Simulation summary

We ran r2SCAN on a phosphorus-on-oxygen substitution in rhombohedral barium metatitanate in No. 160 and found that its distance from the P atom to its nearest neighbour, Ti (charge -1) is 2.21 Å and its displacement of the P atom from the lattice site (charge -1) is 0.04 Å.